First-principles data

Calculations on CCC on Ni-terminated δ-Ni$_{2}$Si(100), indexed with b < a < c with rev-vdW-DF2 yield an adsorbate net charge from Bader charge analysis of -1.72 e, an adsorption-induced work function change at a coverage of one adsorbate per 1.05 nm² of 0.21 eV and a highest harmonic vibrational frequency of the adsorbate of 1559 cm⁻¹.
With rev-vdW-DF2, we obtain for Si(CH$_{3}$)$_{2}$(N(C(CH$_{3}$)(NCH$_{3}$))(CH$_{3}$)) on Ru(0001) an adsorbate net charge from Bader charge analysis of -0.16 e, an adsorption-induced work function change at a coverage of one adsorbate per 1.02 nm² of -1.41 eV and a highest harmonic vibrational frequency of the adsorbate of 3060 cm⁻¹.
Calculations on Zn(acac)2 adsorbed on α-cristobalite SiO2(101) with 4.9 single silanols per nm² (coverage 0.61 per nm², intact) with r2SCAN+rVV10 yield a Q$_{Bader}$(adsorbate), net of 0.08 e and an adsorbate-induced shift of the vacuum level of -0.66 eV.
With r2SCAN+rVV10, we obtain for MeSO3H adsorbed on bare monoclinic WO3(001) (coverage 0.92 per nm², intact) a Q$_{Bader}$(adsorbate), net of 0.04 e and an adsorbate-induced shift of the vacuum level of -0.98 eV.
With rev-vdW-DF2, we obtain for Ir(acac)3 adsorbed on Ir(111) precovered with 1.9 acac per nm² (1.61 nm² cell, acac: acetylacetonate) an adsorbate net charge from Bader charge analysis of -0.02 e, a work function change upon adsorption, ΔΦ of 0.00 eV and a highest harmonic vibrational frequency of the adsorbate of 3105 cm⁻¹.
Calculations on atomic F adsorbed on Mo(110) precovered with 10.7 O per nm² (1.12 nm² cell) with rev-vdW-DF2 (remark: the layer has a lower arrangement that the search missed) yield an adsorbate net charge from Bader charge analysis of -0.66 e, a work function change upon adsorption, ΔΦ of 0.08 eV and a highest harmonic vibrational frequency of the adsorbate of 403 cm⁻¹.
Calculations on atomic hydrogen on the aluminum/nickel-terminated NiAl(110) surface precovered with oxygen at 10.7 atoms/nm² (0.94 nm² cell) with rev-vdW-DF2 (remark: the surface itself rearranges) yield an adsorbate net charge from Bader charge analysis of -0.43 e, a work function change upon adsorption, ΔΦ of 0.08 eV and a highest harmonic vibrational frequency of the adsorbate of 1338 cm⁻¹.
Calculations on iPrOH adsorbed on hydroxylated monoclinic HfO2(-111), with 2.3 terminal OH and 2.3 bridging OH per nm² (coverage 0.76 per nm², intact) with r2SCAN+rVV10 yield a Q$_{Bader}$(adsorbate), net of 0.02 e and an adsorbate-induced shift of the vacuum level of -0.45 eV.
Calculations on Zr(NEtMe)4 adsorbed on a free monolayer of MoS2 (coverage 0.72 per nm², intact) with r2SCAN+rVV10 yield a Q$_{Bader}$(adsorbate), net of 0.06 e and an adsorbate-induced shift of the vacuum level of -0.28 eV.
Calculations on NH adsorbed on Si-terminated CoSi2(111) precovered with 5.4 SiCl per nm² (1.12 nm² cell) with rev-vdW-DF2 yield an adsorbate net charge from Bader charge analysis of -1.26 e, a work function change upon adsorption, ΔΦ of -0.10 eV and a highest harmonic vibrational frequency of the adsorbate of 3369 cm⁻¹.
Calculations on SiHI* on Si-terminated t-WSi$_{2}$(112) with rev-vdW-DF2 yield an adsorbate net charge from Bader charge analysis of 0.02 e, an adsorption-induced work function change at a coverage of one adsorbate per 1.24 nm² of 0.14 eV and a highest harmonic vibrational frequency of the adsorbate of 2113 cm⁻¹.
Calculations on Pt(MeCp)Me3 adsorbed on bare Pt(111) (coverage 0.94 per nm², intact) with r2SCAN+rVV10 (remark: partly dissociated, with a bond stretched by over 18%) yield a Q$_{Bader}$(adsorbate), net of 0.30 e and an adsorption-induced work function change of -2.07 eV.